[scalar-relativistic r2SCAN] Ga–Tl pair (neutral atoms, isolated), interaction energy as a fraction of the bare internuclear repulsion, lowest state identified (remark: not checked against measurements): ratio of the interatomic potential to the unscreened nuclear Coulomb repulsion at 0.8 Å = 0.0119, ratio of the interatomic potential to the unscreened nuclear Coulomb repulsion at 0.9 Å = 0.00833, ratio of the interatomic potential to the unscreened nuclear Coulomb repulsion at 1 Å = 0.00585
[HISS] V_O near the a-HfO2/a-In2O3 interface, a-In2O3, 4.2 Å from interface 2, 4-In-bonded site, E_F at a-In2O3 VBM, chemical potential from the O2 molecule (remark: one site in one model; the defect moves or rebonds away from this site; not converged with the cell's size; a lower structure may be missing; not checked against measurements): E_form(q = +2) = -4.78 eV
[ωB97X-D3(BJ)] gaseous IrF(CO)2, name: dicarbonylfluoroiridium: stockholder (Hirshfeld) charge on Ir = 0.22 e, stockholder (Hirshfeld) charge on F = -0.27 e, Hirshfeld partial charge on each coordinated CO = 0.02 e
[PBEsol] anatase TiO2:Sr,F (1 Sr replacing Ti, 2 F replacing O, 8-formula-unit cell), lowest-energy configuration found, relaxed to zero stress, space group P-42m, parent anatase axes with a ≤ b, single domain at 0 K and constant strain (remark: the same calculation in r2SCAN+rVV10 missed its lab check): large-signal permittivity along b over ±1 MV/cm = 47.5, induced dielectric polarization P_ind (E ∥ b, 1 MV/cm) = 4.12 μC cm⁻², charged energy density for a b-axis field of 1 MV/cm = 2.03 J/cm³
[ωB97M-V/C-PCM//B3LYP-D4] the aqueous reaction HF + Si(OH)3(OSi(OH)3) → SiF(OH)3 + Si(OH)4, undissociated molecules at 1 mol/L in pure water, no explicit solvent (remark: checked against only a few measurements): ΔG of reaction (25 °C) = -30.8 kJ mol⁻¹
[r2SCAN+rVV10] Ge(100)-(2×1) with coadsorbed OH and H (one pair per dimer, all OH along one edge of the dimer row), gain peak (mostly the O-H stretch of OH bonded to Ge) in the infrared difference spectrum (after less before, reacting groups only, field normal to the surface, 20 cm-1 line width) of the step O-H* + SiMe3(NMe2) → O-SiMe3* + HNMe2, 1.3 nm² per periodic cell (remark: not checked against measurements; this method's intensities are noisy on Si and Ge, and weak ones by twofold or more; the product may have lower forms): increase in infrared intensity per cell (equivalent single line of the same height) = 16 km/mol
[r2SCAN-D4//ωB97X-D3(BJ)] the gas-phase dissociative ionization e⁻ + Ba(OH)2 → Ba(OH)⁺ + OH + 2 e⁻ (remark: not checked against measurements): thermochemical onset at 0 K = 8.86 eV
[r2SCAN+rVV10] clean Cu(111), surface Cu atom (bonded to 9 Cu, and to Cl of the adsorbate; level with the adsorbate-free surface's top heavy atom; one of 3 alike) beside adsorbed atomic Cl, surface coverage 1.14 nm⁻²: Cu-Cu bond length (min) = 2.47 Å, length of the longest copper–copper bond = 2.61 Å, substrate–adsorbate bond distance d(Cu–Cl) = 2.36 Å
[r²SCAN] monoclinic HfO2 (No. 14), Si substituting for Hf (SiHf), charge 0, C1 symmetry, atom: the defect's Si, with 4 O as neighbours: Einstein wavenumber ν̃_E in the stiffest direction with the remaining atoms held fixed = 619 1/cm, single-atom vibrational frequency along the axis of intermediate stiffness with all other atoms frozen = 589 1/cm, Einstein wavenumber along the softest principal axis (all other atoms fixed) = 497 1/cm
[one-shot HSE06 on r2SCAN+rVV10 orbitals and geometries] Pca2_1 Hf0.5Zr0.5O2 (101) slab in vacuum (4 cation layers), polarization along the c axis, alternating Hf/Zr layers, per 37 Å² surface cell: 3 adsorbed H2O per side, 1 H⁺ moved from the positive to the negative side (remark: not checked against measurements; sensitive to the arrangement of H; the k-mesh can miss a band edge): ionization energy at the positive polar face = 7.65 eV, ionization potential of the negatively polarized surface = 6.53 eV, electron affinity (EA) on the face with positive polarisation charge = 1.89 eV, electron affinity E_vac − E_C on the side with negative bound polarization charge = 0.77 eV, computed E_g (counting any surface states) = 5.76 eV
[r2SCAN+rVV10] a-Si3N4 with 4.3 NH2/nm² and 4.3 NH/nm², reaction N-H* + Hf(NO3)4 → N-Hf(NO3)3* + HNO3 at a full inhibitor layer of acetic acid (bound by AcOH + NH2* → C2H3O2* + NH3; 4.3 per nm²), in-plane cell area 1.16 nm² (remark: not checked against measurements; its edge-sharing tetrahedra may be unusually reactive; one patch of a glass that a learned potential made; the slab has a lower form): adsorbed-product state energy with respect to the isolated reactants = 0.36 eV, reaction energy between isolated reactants and isolated products = 0.56 eV
[r2SCAN+rVV10] interstitial H at the coincidence interface of B20 CoSi(001) with two sheets of graphene, area per solute 0.77 nm², commensurate at 4:15 surface cells, twist angle of 15°, in-plane strains of 0.8% and -3% in the graphene (remark: not checked against measurements; an idealized interface, with no sites tried inside the graphene; may not be fully relaxed; the host has moments that may be an artifact; the interface was relaxed in a higher electronic state): E_seg at the most stable site, relative to a bulk CoSi interstitial site (negative = bound) = -1.08 eV